{"formula": "2H-MoS2", "sg": "P63/mmc", "case": "Cl on S's site next to Se on S's site, 2H polytype, at the measured lattice, charge +1, atom: Se with 3 Mo at 2.52 Å and 6 S at 3.18 Å, part of the defect", "xc": "r²SCAN ΔSCF", "remark": "such values missed their lab check, which had only other elements", "Se 3d BE shift referenced to the selenium-on-sulfur defect with charge 0 [eV]": 0.47, "initial-state term of ΔE_B(Se 3d) (reference: Se on the S site, defect charge 0) [eV]": 0.47, "final-state relaxation contribution to the Se 3d BE shift (reference: Se on the S sublattice at charge 0) [eV]": 0.00}
{"formula": "hydroxylated β-Ga2O3(010), with 5.8 terminal OH and 5.8 bridging OH per nm²", "case": "reaction O-ZnMe* + H2O → O-Zn(OH)* + CH4 (co-reactant's ligand exchange; following O-H* + ZnMe2 → O-ZnMe* + CH4; the grafted Zn is bonded to one O and two OH of the surface), 1.37 nm² cell", "xc": "r²SCAN+rVV10", "ZPE correction to the activation barrier, relative to the adsorbed state [eV]": -0.14, "zero-point energy correction to the transition-state energy relative to the separated reactants [eV]": 0.00, "change in zero-point energy on adsorption, before reaction [eV]": 0.14, "ZPE(separated products) − ZPE(separated reactants) [eV]": 0.05}
{"formula": "non-crystalline In₂O₃", "case": "reaction In-O + H2 → In-H + H-O of one molecule with one In-O bond, one 2.11 Å bond, chosen for its low-lying saddle point, between the attacked In (bonded to 5 O) and the leaving O (bonded to 4 In, at 105°, 109° and 121° to the bond)", "xc": "PBE0-D3(BJ) on r²SCAN+rVV10 geometries", "remark": "a learned potential made the glass; reducing the cations instead may be far more favourable; the molecule falls apart with no barrier; the attacked bond doesn't fully break", "calculated band gap E_g of the simulation cell (Γ point, product) [eV]": 2.92}
{"formula": "Q³ α-cristobalite SiO₂(101) surface (4.9 SiOH nm⁻²)", "case": "band of the bend of OH bonded to Si (mixed with the Si-O stretch of OH bonded to Si; motion of the slab's own bonds; the lower in wavenumber of 2 such; one mode per cell) at the reacting site before the step O-SiMe3* + AlMe3 → O-AlMe2* + SiMe4 (earlier: SiMe3(NMe2) binds at O-H and loses NMe2 as HNMe2), 1.6 nm² surface cell", "xc": "rev-vdW-DF2", "remark": "such values missed their lab check in r2SCAN+rVV10", "harmonic frequency ω [cm-1]": 866}
{"formula": "reaction tmm* → CH2C(CH)CH2* + H* on Al-terminated Ni2Al3(10-11)", "case": "tmm: trimethylenemethane", "xc": "RPBE//rev-vdW-DF2", "remark": "not checked against measurements", "reaction energy for separately adsorbed reactants and products [eV]": 0.40}
{"formula": "amorphous 2:3:1 indium-gallium-zinc oxide", "case": "In atom (neighbours O at 2.15, 2.20, 2.21, 2.21 and 2.45 Å; H at 1.83 Å; nearest metal In at 3.00 Å; 1.83 Å from the defect) at an O vacancy holding two H (charge 0; as two H on metals; the missing O was bonded to 1 In and 2 Ga; nearest metals Ga at 1.8 Å, In at 2.2 Å, Ga at 2.4 Å, Ga at 3.4 Å and Ga at 3.8 Å)", "xc": "HSE06 on r²SCAN geometries", "remark": "such values missed their lab check, which had only other elements; a learned potential made the glass", "¹¹⁵In quadrupole coupling C_Q (eQV_zz/h) [MHz]": -281, "η (EFG)": 0.27}
{"formula": "unsupported ultrathin film of rutile-phase TiO₂ (P42/mnm) consisting of 6 cation planes parallel to (110)", "case": "unterminated 2×1 slab cell, 38 Å², 1 Si replacing Ti, dopants in the middle of the slab", "xc": "r²SCAN+rVV10", "remark": "not checked against measurements; the k-mesh can miss a band edge", "ionisation energy I measured to the upper of the slab's two vacuum levels [eV]": 7.61, "ionisation energy on the lower-vacuum-level side [eV]": 7.44, "electron affinity (E_vac − E_C), higher-E_vac face [eV]": 5.44, "electron affinity χ at the face with the lower vacuum level [eV]": 5.27, "calculated energy gap (counting any surface states) [eV]": 2.16}
{"formula": "aqueous conversion of [Sn(NH3)(OH)(H2O)2]⁺ (distorted seesaw, singlet) to [Sn(NH3)(OH)(H2O)3]⁺ (square pyramidal, singlet)", "case": "liquid water as the balancing species", "xc": "PBE0-D3(BJ)/SMD//B3LYP-D4 with no outer waters", "remark": "not checked against measurements", "standard Gibbs energy change at 25 °C [kJ mol⁻¹]": 16.9}